| Compound | Space group | System | Theory | Result |
|---|---|---|---|---|
| orthorhombic BaCl₂ | Pnma, #62 | (001) plane strained biaxially by -3.6% | PBEsol | distance from barium to the furthest atom in its first coordination sphere 3.393 angstrom; strain perpendicular to the (001) plane 3.282 % |
| orthorhombic LiYAgP₂ | Pmmm, #47 | - | PBEsol | distance from phosphorus to the furthest atom in its first coordination sphere 2.215 angstrom |